| crystal | symmetry | functional | remark | ΔHf [eV/atom] |
|---|---|---|---|---|
| ordered In0.5Ga0.5S0.5Se0.5 | #10 | r²SCAN | doubtful: it relaxed to a cell whose proportions differ from the given one's by over 8% | -0.65 |
| Ir2CoAl4 | #166 | SevenNet-l3i5 (machine-learned potential) | - | -0.81 |
| Zr2Ti2BiSb | #107 | r²SCAN | - | -0.55 |
| Ga2GeS | #122 | AM05 | - | -0.27 |
| Y7Pt2Se2 | Imm2 | PBEsol | - | -1.17 |
| Na2ThAg2Se4 | #12 | r²SCAN | - | -1.20 |
| ordered Mo0.75W0.25Au2 | #44 | r²SCAN | - | 0.33 |
| CdIn2SnAs3P | Cm | PBEsol | - | -0.14 |
| CaCo4Sn6 | #121 | PBEsol | - | -0.31 |
| Cs2Na4CuAgO4 | #65 | PBEsol | doubtful: it relaxed to a cell whose proportions differ from the given one's by over 8% | -1.06 |
| Ag5Cu4 | #146 | HSE06 | - | 0.08 |
| HfTaGe | #62 | r²SCAN | - | -0.64 |